Relaxed structures from a DFT study of Ru at the Σ7 (321)[-111] symmetric tilt grain boundary in fcc Cu

They can include metastable forms and reference structures, such as a clean host or a free molecule. Learned potentials proposed many of the starting structures, and made any amorphous part.

A periodic cell (Cu199Ru, net moment 0.8 μB), relaxed in r2SCAN with the first 32 atoms held:
200
Lattice="8.2576 -3.8621 0 8.2576 7.7243 0 0 0 24.3917" pbc="T T T"
Cu 5.228 -0.902 0.662
Cu 3.164 2.96 0.662
Cu 9.357 2.96 0.662
Cu 7.293 6.822 0.662
Cu 3.298 0.558 1.048
Cu 9.491 0.558 1.048
Cu 7.427 4.42 1.048
Cu 13.62 4.42 1.048
Cu 9.492 -2.159 1.667
Cu 7.427 1.703 1.667
Cu 13.621 1.704 1.667
Cu 11.556 5.566 1.667
Cu 7.43 -0.774 1.836
Cu 5.365 3.088 1.836
Cu 11.559 3.088 1.836
Cu 9.494 6.95 1.836
Cu 4.968 -0.919 22.712
Cu 11.162 -0.919 22.712
Cu 9.097 2.943 22.712
Cu 15.29 2.943 22.712
Cu 6.919 -2.384 23.582
Cu 4.854 1.478 23.582
Cu 11.048 1.478 23.582
Cu 8.983 5.34 23.582
Cu 0.879 0.191 23.867
Cu 7.073 0.191 23.867
Cu 5.008 4.053 23.867
Cu 11.202 4.053 23.867
Cu 2.865 -1.233 23.986
Cu 9.059 -1.233 23.986
Cu 6.994 2.629 23.986
Cu 13.188 2.629 23.986
Cu 7.43 -3.179 2.5
Cu 5.366 0.683 2.5
Cu 11.558 0.682 2.499
Cu 9.494 4.546 2.499
Cu 5.384 -1.779 3.007
Cu 3.32 2.082 3.007
Cu 9.512 2.082 3.004
Cu 7.449 5.944 3.007
Cu 3.286 -0.412 3.416
Cu 9.476 -0.415 3.417
Cu 7.412 3.449 3.414
Cu 13.607 3.449 3.415
Cu 1.234 0.919 3.948
Cu 7.426 0.917 3.949
Cu 5.361 4.781 3.948
Cu 11.557 4.782 3.948
Cu 7.435 -1.532 4.379
Cu 5.371 2.331 4.381
Cu 11.564 2.332 4.378
Cu 9.5 6.196 4.38
Cu 5.355 -0.143 4.891
Cu 11.545 -0.143 4.888
Cu 9.482 3.72 4.885
Cu 15.677 3.721 4.89
Cu 3.295 1.231 5.369
Cu 9.488 1.231 5.363
Cu 7.423 5.093 5.366
Cu 13.619 5.094 5.368
Cu 3.292 -1.253 5.815
Cu 9.481 -1.256 5.817
Cu 7.419 2.607 5.81
Cu 13.614 2.61 5.813
Cu 1.229 0.113 6.318
Cu 7.422 0.107 6.323
Cu 5.356 3.975 6.315
Cu 11.551 3.976 6.314
Cu 7.413 -2.354 6.807
Cu 5.348 1.503 6.802
Cu 11.544 1.508 6.797
Cu 9.48 5.369 6.797
Cu 5.356 -0.962 7.274
Cu 3.288 2.903 7.263
Cu 9.484 2.904 7.258
Cu 7.42 6.767 7.266
Cu 9.484 0.399 7.745
Cu 7.418 4.261 7.744
Cu 3.29 0.394 7.757
Cu 13.613 4.259 7.756
Cu 9.477 -2.094 8.185
Cu 7.409 1.774 8.177
Cu 13.607 1.772 8.184
Cu 11.544 5.633 8.188
Cu 7.425 -0.722 8.742
Cu 5.356 3.14 8.711
Cu 11.549 3.144 8.71
Cu 9.483 7 8.712
Cu 5.324 0.707 9.249
Cu 11.523 0.712 9.24
Cu 9.451 4.569 9.238
Cu 7.39 -3.157 9.255
Cu 5.367 -1.76 9.614
Cu 3.302 2.103 9.596
Cu 9.492 2.105 9.593
Cu 7.423 5.963 9.6
Cu 3.273 -0.494 10.131
Cu 9.488 -0.483 10.115
Cu 7.404 3.383 10.114
Cu 13.594 3.364 10.129
Cu 1.211 0.925 10.512
Cu 7.398 0.964 10.505
Cu 5.332 4.788 10.517
Cu 11.511 4.785 10.514
Cu 5.451 2.397 11.396
Cu 11.642 2.398 11.398
Cu 9.573 6.247 11.393
Ru 7.502 -1.455 11.459
Cu 5.265 -0.172 11.681
Cu 11.496 -0.176 11.673
Cu 9.417 3.671 11.673
Cu 15.613 3.659 11.674
Cu 9.504 1.233 11.782
Cu 3.297 1.251 11.786
Cu 7.431 5.086 11.791
Cu 13.584 5.081 11.793
Cu 9.224 -2.95 12.862
Cu 7.158 0.883 12.853
Cu 5.094 4.752 12.863
Cu 11.272 4.756 12.862
Cu 2.903 -0.555 13.24
Cu 7.031 3.289 13.245
Cu 13.213 3.291 13.249
Cu 9.126 -0.542 13.273
Cu 4.968 -1.7 13.866
Cu 2.914 2.158 13.872
Cu 9.098 2.152 13.866
Cu 7.026 6.017 13.866
Cu 7.024 -3.087 14.016
Cu 4.963 0.775 14.044
Cu 9.082 4.628 14.04
Cu 11.165 0.773 14.053
Cu 7.034 -0.689 14.682
Cu 4.97 3.178 14.704
Cu 11.155 3.179 14.704
Cu 9.091 7.037 14.692
Cu 9.074 -2.085 15.209
Cu 7.009 1.778 15.205
Cu 13.205 1.781 15.21
Cu 11.139 5.643 15.201
Cu 2.911 0.41 15.61
Cu 9.109 0.418 15.629
Cu 7.04 4.274 15.618
Cu 13.235 4.276 15.611
Cu 4.963 -0.918 16.145
Cu 11.155 -0.918 16.149
Cu 9.091 2.944 16.15
Cu 15.285 2.949 16.142
Cu 7.016 -2.329 16.571
Cu 4.953 1.529 16.578
Cu 11.15 1.535 16.586
Cu 9.083 5.394 16.576
Cu 0.84 0.143 17.084
Cu 7.033 0.14 17.082
Cu 4.968 4.004 17.088
Cu 11.162 4.007 17.09
Cu 2.897 -1.228 17.566
Cu 9.088 -1.23 17.567
Cu 7.026 2.632 17.568
Cu 13.22 2.635 17.569
Cu 2.902 1.256 18.012
Cu 9.094 1.257 18.018
Cu 7.029 5.12 18.009
Cu 13.224 5.119 18.012
Cu 4.961 -0.11 18.514
Cu 11.152 -0.11 18.516
Cu 9.089 3.753 18.516
Cu 15.284 3.754 18.511
Cu 7.032 -1.504 18.999
Cu 4.969 2.359 18.998
Cu 11.161 2.36 19.003
Cu 9.096 6.222 18.997
Cu 9.092 -2.898 19.46
Cu 7.027 0.961 19.46
Cu 13.221 0.963 19.462
Cu 11.157 4.827 19.462
Cu 2.895 -0.391 19.952
Cu 9.088 -0.392 19.952
Cu 7.025 3.472 19.952
Cu 13.22 3.472 19.953
Cu 4.969 -1.764 20.384
Cu 2.905 2.096 20.384
Cu 9.096 2.097 20.386
Cu 7.033 5.959 20.383
Cu 7.023 -3.136 20.91
Cu 4.957 0.727 20.91
Cu 11.15 0.727 20.913
Cu 9.087 4.59 20.911
Cu 7.048 -0.702 21.448
Cu 4.984 3.161 21.446
Cu 11.177 3.162 21.447
Cu 9.112 7.024 21.446
Cu 9.079 -2.095 21.794
Cu 7.012 1.768 21.793
Cu 13.206 1.767 21.795
Cu 11.142 5.631 21.795
Cu 2.901 0.5 22.329
Cu 9.093 0.499 22.329
Cu 7.029 4.362 22.328
Cu 13.223 4.363 22.328

A periodic cell (Cu199Ru), relaxed in r2SCAN with the first 32 atoms held:
200
Lattice="8.2576 -3.8621 0 8.2576 7.7243 0 0 0 24.3917" pbc="T T T"
Cu 5.228 -0.902 0.662
Cu 3.164 2.96 0.662
Cu 9.357 2.96 0.662
Cu 7.293 6.822 0.662
Cu 3.298 0.558 1.048
Cu 9.491 0.558 1.048
Cu 7.427 4.42 1.048
Cu 13.62 4.42 1.048
Cu 9.492 -2.159 1.667
Cu 7.427 1.703 1.667
Cu 13.621 1.704 1.667
Cu 11.556 5.566 1.667
Cu 7.43 -0.774 1.836
Cu 5.365 3.088 1.836
Cu 11.559 3.088 1.836
Cu 9.494 6.95 1.836
Cu 4.968 -0.919 22.712
Cu 11.162 -0.919 22.712
Cu 9.097 2.943 22.712
Cu 15.29 2.943 22.712
Cu 6.919 -2.384 23.582
Cu 4.854 1.478 23.582
Cu 11.048 1.478 23.582
Cu 8.983 5.34 23.582
Cu 0.879 0.191 23.867
Cu 7.073 0.191 23.867
Cu 5.008 4.053 23.867
Cu 11.202 4.053 23.867
Cu 2.865 -1.233 23.986
Cu 9.059 -1.233 23.986
Cu 6.994 2.629 23.986
Cu 13.188 2.629 23.986
Cu 7.43 -3.181 2.497
Cu 5.367 0.681 2.499
Cu 11.56 0.681 2.498
Cu 9.496 4.543 2.498
Cu 5.386 -1.782 3.008
Cu 3.322 2.079 3.007
Cu 9.515 2.079 3.006
Cu 7.451 5.942 3.007
Cu 3.288 -0.416 3.414
Cu 9.481 -0.416 3.414
Cu 7.417 3.445 3.416
Cu 13.609 3.446 3.417
Cu 1.237 0.914 3.947
Cu 7.431 0.915 3.948
Cu 5.367 4.776 3.946
Cu 11.559 4.775 3.947
Cu 7.44 -1.536 4.377
Cu 5.377 2.326 4.381
Cu 11.569 2.326 4.377
Cu 9.505 6.187 4.379
Cu 5.36 -0.148 4.89
Cu 11.553 -0.148 4.885
Cu 9.488 3.713 4.888
Cu 15.68 3.715 4.887
Cu 3.302 1.222 5.365
Cu 9.495 1.224 5.367
Cu 7.431 5.085 5.368
Cu 13.624 5.087 5.367
Cu 3.299 -1.264 5.812
Cu 9.492 -1.262 5.811
Cu 7.429 2.6 5.816
Cu 13.62 2.6 5.813
Cu 1.236 0.101 6.313
Cu 7.431 0.103 6.316
Cu 5.367 3.966 6.313
Cu 11.559 3.964 6.316
Cu 7.423 -2.364 6.799
Cu 5.359 1.496 6.803
Cu 11.553 1.497 6.796
Cu 9.488 5.356 6.8
Cu 5.364 -0.972 7.265
Cu 3.301 2.89 7.254
Cu 9.494 2.891 7.266
Cu 7.427 6.754 7.259
Cu 3.299 0.381 7.747
Cu 9.496 0.385 7.751
Cu 7.43 4.246 7.755
Cu 13.621 4.246 7.751
Cu 9.487 -2.104 8.181
Cu 7.423 1.758 8.187
Cu 13.614 1.761 8.183
Cu 11.55 5.617 8.185
Cu 7.433 -0.733 8.715
Cu 5.369 3.128 8.713
Cu 11.558 3.125 8.719
Cu 9.495 6.988 8.71
Cu 7.402 -3.17 9.24
Cu 5.343 0.692 9.246
Cu 11.538 0.692 9.237
Cu 9.467 4.554 9.252
Cu 5.375 -1.778 9.599
Cu 3.312 2.085 9.585
Cu 9.504 2.081 9.606
Cu 7.436 5.954 9.594
Cu 3.298 -0.509 10.123
Cu 9.491 -0.503 10.127
Cu 7.428 3.353 10.135
Cu 13.607 3.357 10.132
Cu 1.223 0.91 10.507
Cu 7.426 0.911 10.521
Cu 5.366 4.775 10.505
Cu 11.545 4.768 10.517
Cu 7.52 -1.494 11.359
Cu 5.474 2.368 11.366
Cu 11.666 2.368 11.434
Cu 9.606 6.247 11.386
Cu 11.535 -0.21 11.644
Cu 5.32 -0.197 11.67
Cu 9.453 3.664 11.667
Cu 15.625 3.667 11.662
Cu 3.329 1.22 11.776
Cu 9.535 1.216 11.807
Cu 7.478 5.095 11.786
Cu 13.638 5.09 11.795
Cu 0.952 0.884 12.848
Cu 5.131 4.783 12.838
Cu 7.15 0.91 12.862
Cu 11.28 4.782 12.859
Cu 9.05 -0.585 13.227
Cu 7.012 3.313 13.234
Cu 2.89 -0.547 13.256
Cu 13.197 3.311 13.258
Cu 2.879 2.135 13.845
Cu 4.952 -1.697 13.867
Cu 9.06 2.202 13.856
Cu 7.028 6.047 13.852
Cu 7.011 -3.072 14.022
Cu 4.951 0.775 14.034
Ru 11.155 0.803 13.994
Cu 9.08 4.668 14.02
Cu 7.006 -0.671 14.703
Cu 4.956 3.185 14.685
Cu 11.134 3.232 14.717
Cu 9.08 7.059 14.708
Cu 9.052 -2.074 15.2
Cu 6.992 1.794 15.205
Cu 13.207 1.802 15.209
Cu 11.125 5.668 15.217
Cu 2.9 0.43 15.623
Cu 9.079 0.424 15.609
Cu 7.036 4.29 15.601
Cu 13.227 4.294 15.623
Cu 11.14 -0.892 16.117
Cu 9.076 2.958 16.149
Cu 15.278 2.957 16.147
Cu 4.95 -0.906 16.152
Cu 7.009 -2.316 16.58
Cu 4.941 1.546 16.576
Cu 11.136 1.551 16.577
Cu 9.073 5.405 16.579
Cu 0.833 0.158 17.09
Cu 7.021 0.156 17.09
Cu 4.959 4.018 17.079
Cu 11.152 4.023 17.099
Cu 2.888 -1.215 17.575
Cu 9.082 -1.219 17.562
Cu 7.014 2.647 17.563
Cu 13.211 2.646 17.569
Cu 2.893 1.276 18.006
Cu 9.084 1.266 18.011
Cu 7.019 5.127 18.007
Cu 13.216 5.131 18.017
Cu 4.95 -0.097 18.516
Cu 11.146 -0.101 18.504
Cu 9.08 3.758 18.514
Cu 15.275 3.761 18.515
Cu 7.026 -1.494 19
Cu 4.961 2.371 18.994
Cu 11.154 2.365 18.999
Cu 9.087 6.229 18.997
Cu 9.085 -2.89 19.462
Cu 7.021 0.973 19.461
Cu 13.214 0.97 19.458
Cu 11.15 4.833 19.466
Cu 2.887 -0.383 19.953
Cu 9.085 -0.384 19.951
Cu 7.02 3.478 19.953
Cu 13.212 3.477 19.953
Cu 4.964 -1.758 20.385
Cu 2.901 2.103 20.382
Cu 9.093 2.101 20.384
Cu 7.028 5.963 20.383
Cu 7.018 -3.132 20.911
Cu 4.954 0.732 20.91
Cu 11.148 0.729 20.909
Cu 9.084 4.593 20.91
Cu 7.047 -0.697 21.446
Cu 4.982 3.165 21.446
Cu 11.174 3.163 21.448
Cu 9.109 7.027 21.448
Cu 9.077 -2.091 21.794
Cu 7.011 1.771 21.794
Cu 13.203 1.77 21.794
Cu 11.14 5.633 21.796
Cu 2.9 0.502 22.329
Cu 9.093 0.502 22.329
Cu 7.028 4.364 22.33
Cu 13.22 4.364 22.329

A periodic cell (Cu199Ru), relaxed in r2SCAN with the first 32 atoms held:
200
Lattice="8.2576 -3.8621 0 8.2576 7.7243 0 0 0 24.3917" pbc="T T T"
Cu 5.228 -0.902 0.662
Cu 3.164 2.96 0.662
Cu 9.357 2.96 0.662
Cu 7.293 6.822 0.662
Cu 3.298 0.558 1.048
Cu 9.491 0.558 1.048
Cu 7.427 4.42 1.048
Cu 13.62 4.42 1.048
Cu 9.492 -2.159 1.667
Cu 7.427 1.703 1.667
Cu 13.621 1.704 1.667
Cu 11.556 5.566 1.667
Cu 7.43 -0.774 1.836
Cu 5.365 3.088 1.836
Cu 11.559 3.088 1.836
Cu 9.494 6.95 1.836
Cu 4.968 -0.919 22.712
Cu 11.162 -0.919 22.712
Cu 9.097 2.943 22.712
Cu 15.29 2.943 22.712
Cu 6.919 -2.384 23.582
Cu 4.854 1.478 23.582
Cu 11.048 1.478 23.582
Cu 8.983 5.34 23.582
Cu 0.879 0.191 23.867
Cu 7.073 0.191 23.867
Cu 5.008 4.053 23.867
Cu 11.202 4.053 23.867
Cu 2.865 -1.233 23.986
Cu 9.059 -1.233 23.986
Cu 6.994 2.629 23.986
Cu 13.188 2.629 23.986
Cu 7.43 -3.18 2.501
Cu 5.366 0.684 2.501
Cu 11.56 0.682 2.5
Cu 9.495 4.545 2.501
Cu 5.385 -1.779 3.005
Cu 3.321 2.082 3.007
Cu 9.514 2.081 3.005
Cu 7.449 5.942 3.008
Cu 3.282 -0.414 3.412
Cu 9.478 -0.413 3.413
Cu 7.414 3.449 3.415
Cu 13.607 3.449 3.415
Cu 1.234 0.92 3.948
Cu 7.428 0.921 3.948
Cu 11.557 4.781 3.945
Cu 5.363 4.781 3.951
Cu 7.437 -1.53 4.379
Cu 5.372 2.334 4.383
Cu 11.567 2.33 4.377
Cu 9.499 6.194 4.381
Cu 5.353 -0.141 4.886
Cu 11.547 -0.143 4.891
Cu 9.482 3.717 4.888
Cu 15.678 3.719 4.889
Cu 3.3 1.233 5.366
Cu 9.489 1.23 5.367
Cu 7.425 5.092 5.373
Cu 13.622 5.095 5.364
Cu 3.294 -1.253 5.81
Cu 9.486 -1.256 5.814
Cu 7.418 2.61 5.817
Cu 13.617 2.609 5.814
Cu 1.236 0.115 6.314
Cu 7.421 0.113 6.313
Cu 5.359 3.976 6.323
Cu 11.554 3.979 6.305
Cu 7.419 -2.354 6.799
Cu 5.352 1.507 6.801
Cu 11.548 1.511 6.795
Cu 9.484 5.367 6.801
Cu 5.359 -0.96 7.259
Cu 3.29 2.899 7.27
Cu 9.482 2.904 7.258
Cu 7.428 6.767 7.266
Cu 3.295 0.396 7.746
Cu 13.619 4.262 7.746
Cu 9.47 0.393 7.751
Cu 7.428 4.258 7.763
Cu 9.474 -2.095 8.19
Cu 7.407 1.772 8.187
Cu 13.626 1.779 8.19
Cu 11.545 5.643 8.18
Cu 7.419 -0.722 8.713
Cu 5.365 3.136 8.726
Cu 11.543 3.179 8.696
Cu 9.491 7.009 8.709
Cu 5.334 0.697 9.248
Cu 7.395 -3.153 9.25
Ru 11.53 0.714 9.286
Cu 9.46 4.586 9.255
Cu 5.366 -1.768 9.597
Cu 3.296 2.063 9.609
Cu 9.464 2.129 9.595
Cu 7.441 5.973 9.611
Cu 3.286 -0.5 10.128
Cu 7.413 3.373 10.147
Cu 13.604 3.372 10.122
Cu 9.456 -0.523 10.152
Cu 1.207 0.908 10.525
Cu 7.411 0.922 10.517
Cu 11.535 4.787 10.52
Cu 5.398 4.796 10.551
Cu 7.512 -1.485 11.403
Cu 5.465 2.374 11.402
Cu 11.677 2.398 11.403
Cu 9.609 6.259 11.415
Cu 5.31 -0.19 11.672
Cu 11.516 -0.21 11.714
Cu 9.452 3.672 11.678
Cu 15.62 3.674 11.681
Cu 3.317 1.221 11.8
Cu 9.546 1.234 11.774
Cu 7.491 5.104 11.807
Cu 13.627 5.094 11.79
Cu 0.962 0.897 12.867
Cu 7.167 0.898 12.855
Cu 5.103 4.77 12.876
Cu 11.29 4.763 12.866
Cu 9.1 -0.555 13.239
Cu 7.035 3.299 13.234
Cu 2.9 -0.558 13.263
Cu 13.227 3.313 13.261
Cu 4.968 -1.7 13.867
Cu 2.899 2.156 13.874
Cu 9.098 2.152 13.855
Cu 7.029 6.025 13.871
Cu 7.026 -3.087 14.044
Cu 4.965 0.778 14.028
Cu 9.092 4.631 14.04
Cu 11.158 0.767 14.056
Cu 7.028 -0.68 14.697
Cu 4.963 3.179 14.697
Cu 11.156 3.175 14.697
Cu 9.089 7.038 14.702
Cu 9.07 -2.081 15.208
Cu 7.008 1.782 15.203
Cu 13.201 1.783 15.213
Cu 11.138 5.642 15.212
Cu 2.91 0.414 15.622
Cu 9.105 0.414 15.613
Cu 7.04 4.274 15.612
Cu 13.233 4.28 15.622
Cu 4.962 -0.914 16.148
Cu 9.091 2.943 16.142
Cu 11.155 -0.918 16.154
Cu 15.282 2.946 16.153
Cu 7.016 -2.327 16.58
Cu 4.951 1.534 16.576
Cu 11.145 1.533 16.583
Cu 9.081 5.392 16.579
Cu 0.838 0.143 17.09
Cu 7.033 0.146 17.088
Cu 4.968 4.006 17.089
Cu 11.159 4.004 17.087
Cu 2.895 -1.228 17.571
Cu 9.09 -1.227 17.568
Cu 7.024 2.635 17.565
Cu 13.216 2.635 17.571
Cu 2.899 1.257 18.016
Cu 9.093 1.258 18.012
Cu 7.028 5.119 18.011
Cu 13.22 5.122 18.013
Cu 4.959 -0.106 18.513
Cu 11.154 -0.107 18.517
Cu 9.087 3.752 18.514
Cu 15.28 3.756 18.516
Cu 7.032 -1.502 19.001
Cu 4.968 2.361 18.999
Cu 11.159 2.361 19.003
Cu 9.094 6.221 19.001
Cu 9.091 -2.898 19.462
Cu 7.027 0.966 19.462
Cu 13.22 0.965 19.463
Cu 11.154 4.826 19.462
Cu 2.895 -0.39 19.954
Cu 9.089 -0.389 19.953
Cu 7.024 3.472 19.952
Cu 13.217 3.474 19.953
Cu 4.968 -1.763 20.383
Cu 2.904 2.097 20.385
Cu 9.096 2.097 20.385
Cu 7.032 5.96 20.383
Cu 7.022 -3.134 20.915
Cu 4.958 0.727 20.912
Cu 11.151 0.727 20.912
Cu 9.086 4.588 20.913
Cu 7.049 -0.7 21.448
Cu 4.984 3.162 21.447
Cu 11.177 3.162 21.448
Cu 9.112 7.024 21.447
Cu 9.079 -2.094 21.795
Cu 7.013 1.768 21.795
Cu 13.206 1.769 21.795
Cu 11.142 5.63 21.795
Cu 2.9 0.5 22.329
Cu 9.094 0.5 22.331
Cu 7.029 4.362 22.328
Cu 13.222 4.363 22.329

A periodic cell (Cu199Ru), relaxed in r2SCAN with the first 32 atoms held:
200
Lattice="8.2576 -3.8621 0 8.2576 7.7243 0 0 0 24.3917" pbc="T T T"
Cu 5.228 -0.902 0.662
Cu 3.164 2.96 0.662
Cu 9.357 2.96 0.662
Cu 7.293 6.822 0.662
Cu 3.298 0.558 1.048
Cu 9.491 0.558 1.048
Cu 7.427 4.42 1.048
Cu 13.62 4.42 1.048
Cu 9.492 -2.159 1.667
Cu 7.427 1.703 1.667
Cu 13.621 1.704 1.667
Cu 11.556 5.566 1.667
Cu 7.43 -0.774 1.836
Cu 5.365 3.088 1.836
Cu 11.559 3.088 1.836
Cu 9.494 6.95 1.836
Cu 4.968 -0.919 22.712
Cu 11.162 -0.919 22.712
Cu 9.097 2.943 22.712
Cu 15.29 2.943 22.712
Cu 6.919 -2.384 23.582
Cu 4.854 1.478 23.582
Cu 11.048 1.478 23.582
Cu 8.983 5.34 23.582
Cu 0.879 0.191 23.867
Cu 7.073 0.191 23.867
Cu 5.008 4.053 23.867
Cu 11.202 4.053 23.867
Cu 2.865 -1.233 23.986
Cu 9.059 -1.233 23.986
Cu 6.994 2.629 23.986
Cu 13.188 2.629 23.986
Cu 7.429 -3.181 2.498
Cu 5.365 0.684 2.498
Cu 11.559 0.682 2.499
Cu 9.494 4.545 2.498
Cu 5.382 -1.78 3.007
Cu 3.318 2.083 3.006
Cu 9.511 2.082 3.005
Cu 7.447 5.943 3.007
Cu 3.283 -0.413 3.412
Cu 9.477 -0.413 3.413
Cu 7.412 3.449 3.414
Cu 13.606 3.449 3.415
Cu 1.232 0.918 3.947
Cu 7.425 0.918 3.947
Cu 5.361 4.78 3.949
Cu 11.554 4.781 3.946
Cu 7.433 -1.533 4.377
Cu 5.37 2.331 4.378
Cu 11.563 2.332 4.376
Cu 9.496 6.193 4.377
Cu 5.349 -0.142 4.888
Cu 11.545 -0.143 4.89
Cu 9.482 3.721 4.888
Cu 15.673 3.718 4.889
Cu 3.294 1.23 5.365
Cu 9.487 1.232 5.362
Cu 7.422 5.091 5.369
Cu 13.616 5.091 5.366
Cu 3.284 -1.255 5.808
Cu 9.48 -1.255 5.809
Cu 7.417 2.607 5.812
Cu 13.611 2.606 5.815
Cu 1.225 0.113 6.314
Cu 7.417 0.112 6.309
Cu 5.355 3.973 6.318
Cu 11.55 3.976 6.31
Cu 7.41 -2.359 6.799
Cu 5.346 1.508 6.803
Cu 11.542 1.507 6.797
Cu 9.473 5.37 6.801
Cu 5.346 -0.963 7.255
Cu 3.284 2.899 7.264
Cu 9.48 2.904 7.258
Cu 7.415 6.762 7.264
Cu 3.284 0.398 7.748
Cu 9.475 0.399 7.739
Cu 7.413 4.254 7.756
Cu 13.613 4.255 7.754
Cu 9.469 -2.089 8.184
Cu 7.405 1.772 8.184
Cu 13.6 1.766 8.192
Cu 11.537 5.632 8.18
Cu 7.411 -0.721 8.701
Cu 5.349 3.139 8.722
Cu 11.548 3.146 8.707
Cu 9.478 7.008 8.715
Cu 5.318 0.699 9.237
Cu 11.512 0.71 9.229
Cu 9.457 4.576 9.244
Cu 7.394 -3.155 9.253
Cu 5.364 -1.767 9.591
Cu 3.293 2.098 9.607
Cu 9.488 2.111 9.581
Cu 7.417 5.957 9.595
Cu 3.28 -0.501 10.113
Cu 9.452 -0.476 10.112
Cu 7.411 3.371 10.139
Cu 13.601 3.36 10.133
Cu 1.218 0.938 10.518
Cu 7.383 0.923 10.505
Cu 5.317 4.774 10.535
Cu 11.536 4.793 10.515
Cu 7.534 -1.471 11.399
Cu 5.465 2.367 11.395
Cu 11.639 2.411 11.4
Cu 9.595 6.268 11.399
Cu 5.322 -0.203 11.667
Ru 11.453 -0.199 11.716
Cu 9.433 3.706 11.668
Cu 15.636 3.686 11.672
Cu 3.334 1.18 11.794
Cu 9.445 1.284 11.774
Cu 7.443 5.117 11.788
Cu 13.645 5.095 11.782
Cu 0.975 0.906 12.864
Cu 7.161 0.899 12.86
Cu 5.114 4.784 12.88
Cu 11.296 4.757 12.862
Cu 9.133 -0.541 13.233
Cu 7.052 3.305 13.228
Cu 2.896 -0.575 13.267
Cu 13.24 3.317 13.255
Cu 4.974 -1.71 13.864
Cu 2.917 2.14 13.87
Cu 9.107 2.163 13.876
Cu 7.047 6.029 13.874
Cu 7.038 -3.083 14.035
Cu 4.967 0.756 14.042
Cu 9.099 4.641 14.042
Cu 11.165 0.775 14.098
Cu 7.041 -0.681 14.692
Cu 4.973 3.175 14.687
Cu 11.166 3.187 14.714
Cu 9.099 7.05 14.711
Cu 9.077 -2.074 15.205
Cu 7.014 1.782 15.201
Cu 13.213 1.787 15.216
Cu 11.14 5.64 15.215
Cu 2.916 0.414 15.628
Cu 9.107 0.416 15.625
Cu 7.046 4.274 15.61
Cu 13.244 4.28 15.62
Cu 4.967 -0.917 16.146
Cu 11.161 -0.922 16.15
Cu 9.097 2.945 16.153
Cu 15.29 2.946 16.154
Cu 7.023 -2.326 16.578
Cu 4.96 1.535 16.573
Cu 11.151 1.535 16.59
Cu 9.084 5.396 16.582
Cu 0.843 0.148 17.093
Cu 7.037 0.145 17.088
Cu 4.974 4.005 17.086
Cu 11.168 4.009 17.098
Cu 2.9 -1.229 17.574
Cu 9.094 -1.227 17.571
Cu 7.03 2.635 17.567
Cu 13.223 2.635 17.573
Cu 2.906 1.258 18.017
Cu 9.095 1.258 18.019
Cu 7.032 5.117 18.014
Cu 13.228 5.121 18.014
Cu 4.964 -0.107 18.512
Cu 11.158 -0.108 18.515
Cu 9.093 3.754 18.516
Cu 15.287 3.755 18.516
Cu 7.036 -1.502 19.001
Cu 4.97 2.361 18.999
Cu 11.163 2.36 19.006
Cu 9.099 6.222 19.003
Cu 9.095 -2.897 19.464
Cu 7.029 0.965 19.462
Cu 13.222 0.964 19.463
Cu 11.159 4.827 19.467
Cu 2.899 -0.389 19.955
Cu 9.092 -0.389 19.955
Cu 7.026 3.472 19.953
Cu 13.22 3.473 19.954
Cu 4.97 -1.763 20.383
Cu 2.906 2.099 20.385
Cu 9.098 2.097 20.387
Cu 7.034 5.96 20.384
Cu 7.024 -3.135 20.913
Cu 4.96 0.727 20.912
Cu 11.152 0.727 20.913
Cu 9.087 4.589 20.912
Cu 7.05 -0.7 21.448
Cu 4.985 3.162 21.448
Cu 11.178 3.162 21.45
Cu 9.113 7.024 21.449
Cu 9.079 -2.094 21.796
Cu 7.014 1.768 21.796
Cu 13.208 1.769 21.794
Cu 11.143 5.631 21.796
Cu 2.902 0.501 22.329
Cu 9.094 0.5 22.331
Cu 7.03 4.363 22.329
Cu 13.223 4.363 22.329
